First-principles data

Pt<sub>9</sub>AuHg<sub>2</sub>P<sub>2</sub> in Cm, two solute atoms far from each other by r2SCAN -> minimum Au–Au separation 4.856 Å